Calculated properties

* Ge dangling bond (backed by two Si and one Ge) with added NH2 near the interface of SiO2 on relaxed Si0.5Ge0.5(001), d_int = 0.9 Å (in Si0.5Ge0.5, from interface #1): HISS (remark: one site in one model; the site was built around H, so may be tight; a lower structure may be missing; not checked against measurements) energy released on binding a free NH2 radical (positive if bound), charge 0 throughout 3.17 eV, energy to remove the bound NH2 as a free radical, with EF at mid-gap of Si0.5Ge0.5 3.17 eV, binding energy (positive if bound) relative to a free NH2 radical, Fermi level at the CBM of Si0.5Ge0.5 2.59 eV